Computed values

* MnPd$_{14}$Cu (P4/mmm), neutral vacancy on the Pd sublattice (site 3 of 5), cell size N$_{atoms}$ = 32: r2SCAN density of states within about 0.4 eV of the Fermi level 1.148 states/eV per atom, spin polarisation near the Fermi level -19.91 %, net spin moment of the cell 17 μB, largest spin moment on one atom 4.273 μB
* Cu4As (I4/m): PET-OMat-S (machine-learned potential) energy of formation 0.05 eV/atom
* (1 1 0)-oriented Hf$_3$Ti$_2$N$_5$ surface (I4/mmm), thickness t = 8.8 Å: HSE06 (remark: doubtful: it includes the strain energy of another functional's geometry) surface energy 1.50 J/m2
* (11$\bar{2}$0)-oriented HgZn$_4$S$_2$Te$_3$ surface (R3m), thickness t = 8.3 Å: mBEEF electron affinity 3.96 eV
* RhMn$_3$Te$_8$ (R$\bar{3}$m), free-standing 2D crystal, 1L: r2SCAN+rVV10 density of states within about 0.2 eV of the Fermi level 0.295 states/eV per atom, largest spin moment on one atom 3.529 μB
* Ta$_2$Ru$_5$Rh (Amm2): PBEsol volume 14.3 Å³/atom
* WAs$_2$ (C2/m), substitutional Ta impurity at the W site, doped with 8.33% tantalum: v2-sregTM density of states within about 0.4 eV of the Fermi level 0.412 states/eV per atom
* CaAgRhH6 (F-43m), Mn substituting for Rh, 1 in 4: r2SCAN lattice constant a 6.995 Å, mean distance from the doped site to its 6 nearest neighbours 1.629 Å, change in volume per atom -0.696 %